Calculated properties

HF(ads) → F(ads) + H(ads) on Ru(0001) at 9.8 nm⁻² O precoverage (1.02 nm² cell) was studied in rev-vdW-DF2 (remark: not checked against measurements), where its energy of reaction with all species adsorbed separately equals 0.21 eV.
Cl substituting for Ir at the metastable form of the coincidence interface of IrAl(110) with O-terminated α-quartz SiO2(0001) (one solute atom per 1.27 nm², matched at 10:6 surface cells, rotated by 0°, SiO2 strained by 1.4% and -0.6%) was studied in r2SCAN (remark: not checked against measurements; an idealized interface, with no sites tried inside the SiO2; the partner has distorted; the clean interface may be only metastable; the host has moments that may be an artifact; the solute relaxes over 1 Å off that site), where its energy change on moving the solute from a substitutional site in bulk IrAl to the most stable segregation site equals -5.96 eV.
A Zn atom (neighbours O at 1.88, 1.90 and 2.02 Å; H at 1.73 Å; nearest metal Zn at 2.71 Å; 1.73 Å from the defect) at interstitial H (charge 0; as H on metal; nearest metals Zn at 1.7 Å, Zn at 1.7 Å, Ga at 3.1 Å, Ga at 3.2 Å and Zn at 3.4 Å) in amorphous InGaZnO₄ (a-InGaZnO₄) was studied in LAK on r²SCAN geometries (remark: a learned potential made the glass; the structure isn't a minimum in HSE06; this form is never the stable one in HSE06), where its integrated s spin density within the atom's PAW sphere equals -0.008 electrons, its p-orbital spin population in the atom's PAW sphere equals 0.010 electrons and its local d spin magnetization in the PAW sphere equals 0.058 electrons.
Within HSE06, As on Si's site next to C on O's site in α-quartz SiO2 [P3221] (charge 0, spin 1/2, about C1 symmetry, nucleus: O with 1 Si at 1.61 Å and 1 As at 1.80 Å, 2.74 Å from the atom with the most spin) is found to have a p-orbital spin population in the atom's PAW sphere of 0.023 electrons.